DFT results

amorphous InGaZnO4 (cooled at 270 K/ps), O atom (bonded to 2 In, 1 Ga and 1 Zn at 1.89 to 2.33 Å), defect-free, quenched sample 4
functional: LAK on r²SCAN geometries
remark: such values missed their lab check; a learned potential made the glass
quadrupole coupling C_Q of ¹⁷O: 3.02 MHz